1. trigonal Al3 As1 Bi1 Sb1 (P3m1), Pb incorporated on the Al sublattice (next to 1 As and 3 Sb), 1 in every 12 substituted: TPSS (remark: doubtful: the moment doesn't fit the electron count, so bands are partly filled on this k-mesh) total magnetization of the cell 0.556 Bohr magnetons, maximum local spin moment 0.061 Bohr magnetons